Computed values

At the DFT-r2SCAN level, the (0001) surface of Ba3SrMg2Te2O12 (R3m) shows an E_surf of 1.22 J m-2.
At the DFT-r2SCAN level, Ga5 Pa1 Pd1 (#123) shows a net magnetic moment μ of 0.00 μ_B/atom.